Simulation summary

We ran r2SCAN on cubic MnCoNiTl in No. 216 and found that its N(E) within ~0.2 eV of E$_{F}$ is 0.379 states/eV per atom, its avg. Fermi velocity v$_{F}$ is 6.257 10⁵ m/s, its spin polarisation near the Fermi level is 0.98 % and its largest atomic spin magnetic moment is 3.812 μ_B.

We ran r2SCAN on MgScIrPt in F-43m (remark: doubtful) and found that its N(E) within ~0.2 eV of E$_{F}$ is 0.298 states/eV per atom.

We ran vdW-DF-cx on cubic Ti$_{3}$Sn in No. 221 (uniaxial strain ∥ [111]: +1%) and found that its N(E) within ~0.2 eV of E$_{F}$ is 1.479 states/eV per atom, its strain energy per atom is 1.026 meV per atom and its σ$_{uniaxial}$ (tensile > 0) is 2.162 GPa.

When trigonal Sc$_{6}$O in No. 162 (uniaxial strain ∥ [0001]: -3%) is calculated with r2SCAN+D3(BJ)-ATM, the N(E) within ~0.2 eV of E$_{F}$ is 1.347 states/eV per atom, the strain energy per atom is 6.855 meV per atom and the σ$_{uniaxial}$ (tensile > 0) is -3.703 GPa.

When CdI2-type titanium ditelluride is calculated with LDA, the N(E) within ~0.2 eV of E$_{F}$ is 0.513 states/eV per atom and the avg. Fermi velocity v$_{F}$ is 3.945 10⁵ m/s.

When MnRuBi4 in P2/m is calculated with PBEsol (remark: not the ground state), the N(E) within ~0.2 eV of E$_{F}$ is 0.616 states/eV per atom, the spin polarisation near the Fermi level is -42.39 %, the polycrystalline shear modulus in the Voigt-Reuss-Hill approximation is 38.60 GPa, the Young's modulus E in the Hill approximation is 98.39 GPa, the largest atomic spin magnetic moment is 2.736 μ_B and the Hill-averaged Poisson ratio is 0.275.

We ran SCAN on Ti2CSi in P63/mmc (+1.5% biaxial strain in the (0001) plane, other dimensions held) and found that its N(E) within ~0.2 eV of E$_{F}$ is 0.386 states/eV per atom, its strain energy per atom is 7.377 meV per atom and its mean in-plane stress (negative in compression) is 5.545 GPa.

When tetragonal YMnIr$_{2}$Al in No. 119 is calculated with r2SCAN+rVV10 (remark: not the ground state), the N(E) within ~0.2 eV of E$_{F}$ is 0.518 states/eV per atom, the spin polarisation near the Fermi level is -11.02 % and the largest atomic spin magnetic moment is 3.668 μ_B.

We ran r2SCAN on rhombohedral Zr$_{2}$InC in No. 160 (with the lattice vectors of Nb$_{2}$InC) and found that its N(E) within ~0.2 eV of E$_{F}$ is 0.279 states/eV per atom, its avg. Fermi velocity v$_{F}$ is 5.324 10⁵ m/s, its Drude plasma energy ħω_p averaged over directions is 3.932 eV, its basal-plane Drude plasma energy ħω_p is 4.686 eV, its c-axis Drude plasma frequency is 1.571 eV and its ⟨ρλ⟩ (orientational average) is 20.87 10⁻¹⁶ Ω m².

We ran r2SCAN+SOC on A15 V3Au in Pm-3n (+1.2% biaxial strain in the (001) plane) (remark: doubtful: the average over energy may be far from the value at the Fermi level itself, and can even change the other way) and found that its N(E) within ~0.2 eV of E$_{F}$ is 1.635 states/eV per atom.

We ran HSE06 on trigonal VTi$_{2}$SiC$_{4}$ in No. 156 (with the lattice vectors of TaTi$_{2}$SiC$_{4}$) and found that its N(E) within ~0.2 eV of E$_{F}$ is 0.200 states/eV per atom.

When trigonal Si$_{3}$C in No. 164 (uniaxial strain ∥ [11-20]: +2%) is calculated with GFN1-xTB (tight binding), the N(E) within ~0.2 eV of E$_{F}$ is 0.134 states/eV per atom, the strain energy per atom is 2.940 meV per atom and the σ$_{uniaxial}$ (tensile > 0) is 2.971 GPa.